Calculated properties

Task: estimate the r²SCAN result for PdPt3S4 (Fmmm).
Answer: longitudinal sound velocity vl (polycrystalline) 4.420 km s⁻¹, polycrystalline transverse sound velocity 1.873 km s⁻¹ and ΘD (elastic) 237.4 K